Computed values

Compound, Symmetry, Case, Theory, Remark, Result
gas-phase dissociation MoO2Cl(NEt2) → MoO2Cl + NEt2, -, -, B2GP-PLYP-D3(BJ)//ωB97X-D3(BJ), not checked against measurements, bond cleavage energy at 0 K 3.94 eV
free-standing rutile (P42/mnm) GeO2(001) slab with 16 cation layers, -, adsorbate-free, r2SCAN+rVV10, not checked against measurements, "average net cation charge from Bader analysis in cation layer 7 from the surface, mean of both surfaces 2.59 e; average net cation charge from Bader analysis in cation layer 8 from the surface, mean of both surfaces 2.59 e"
amorphous SiO2 with 4.1 OH/nm², -, "band of the torsion of OH bonded to Si (the lower in wavenumber of 2 such; one mode per cell) at the reacting site after the step O-H* + SiMe3(NMe2) → O-SiMe2(NMe2)* + CH4, simulation cell of 1.5 nm²", r2SCAN+rVV10, "such values missed their lab check in r2SCAN+rVV10; one small patch, and a learned potential made the glass; noisy force constants; the product may have lower forms", band position (harmonic approximation) 808 cm⁻¹
gaseous CuCp(CO), -, name: carbonyl(cyclopentadienyl)copper, binary-encounter-Bethe (BEB) theory on Hartree-Fock orbitals with an ωB97M-V threshold, not checked against measurements; Hartree-Fock's electronic state may differ from DFT's, total EI cross section (70 eV) 15.1 Å²; total EI cross section (100 eV) 15.3 Å²; total EI cross section (200 eV) 13.1 Å²; total EI cross section (500 eV) 8.36 Å²; total EI cross section (1000 eV) 5.28 Å²
α-SnO, P4/nmm, interstitial Ta, r2SCAN+rVV10, -, Bader charge on Ta for defect charge state q = +2 2.27 e; Bader charge on Ta for defect charge state q = 0 2.10 e
an O vacancy near the interface of amorphous HfO2 on monolayer WSe2, -, "3.5 Å into the amorphous HfO2 from interface 2, at a site bonded to 4 Hf", TASK, one site in one model; shallow levels aren't counted; a lower structure may be missing, equilibrium defect charge for any Fermi-level position within the band gap of monolayer WSe2 2 e
MoCl5* + H* -> MoCl4* + HCl* step on the Si-terminated tetragonal MoSi2(112) slab, -, -, harmonic transition-state theory on r2SCAN+rVV10//rev-vdW-DF2, "the same calculation in rev-vdW-DF2 missed its lab check on barriers; only an estimate, as no saddle converged", "base-10 logarithm of the per-site forward rate constant in s⁻¹ at 200 °C and unit coverages -7.6; base-10 logarithm of the per-site forward rate constant in s⁻¹ at 300 °C and unit coverages -3.8; base-10 logarithm of the per-site forward rate constant in s⁻¹ at 400 °C and unit coverages -1.2; log10 kb (s⁻¹ per site, unit coverages) at 300 °C 5.2"
single Mo adatom on Mo(110) with 25% of the surface-layer atoms replaced by Pb, -, -, r2SCAN+rVV10, "the adatom is metastable, as it's lower once it enters or rearranges the surface; the added element's arrangement is assumed", "adatom–Mo bond length (shortest) at the most stable site 2.43 Å; vertical adatom height in the most favourable adsorption site, referenced to the clean surface's outermost atom 1.00 Å; q_Bader at the most stable adsorption site -0.05 e; adatom local spin magnetic moment, magnitude, by Hirshfeld analysis at the energetically most favourable site 0.00 Bohr magnetons"